At the DFT (LDA) level, the neutral Va(Zr) defect in Zr2VNi3 in No. 166 (24-atom host supercell) shows a density of states within about 0.4 eV of the Fermi level of 1.231 states/eV per atom, a spin polarisation near the Fermi level of 1.86 %, a net spin moment of the cell of 1.403 μB and a largest spin moment on one atom of 0.298 μB.
According to DFT (LDA), the neutral F(i) defect in SnZnGe2O6 in No. 146 (40-atom host supercell) has a density of states within about 0.4 eV of the Fermi level of 0.050 states/eV per atom.
Experiment gives La2CoO4 (Cmce) an ordered moment of 2.9 μB (for Co). At the TM level, orthorhombic La2CoO4 shows a density of states within about 0.4 eV of the Fermi level of 0.305 states/eV per atom, a spin polarisation near the Fermi level of -49.29 % and a largest spin moment on one atom of 1.577 μB.
According to HISS, the neutral Ag(Zn) defect (next to 4 Ag and 8 Zn) in Ag4Zn3 in No. 139 (35-atom host supercell) (remark: doubtful) has a density of states within about 0.4 eV of the Fermi level of 0.236 states/eV per atom.